DFT results

| formula | space group | functional | formation energy referenced to the P-4m2 phases of Li2ClBr and Na2ClBr [meV/atom] |
|---|---|---|---|
| NaLi5Cl3Br3 | P1 | r²SCAN+rVV10 | 4.648 |